According to HISS, H interstitial near the m-HfO2(001)/a-SiO2 interface (3.2 Å from interface 2 in a-SiO2, bonded to 1 O for q = +1 and to 1 Si for q = -1) (remark: one site in one model; one charge is only metastable; its depth differs with its charge; the same calculation in HSE06 missed its lab check) has a height of the +1/0 charge-state transition level above the valence band maximum of monoclinic HfO2 of 6.62 eV.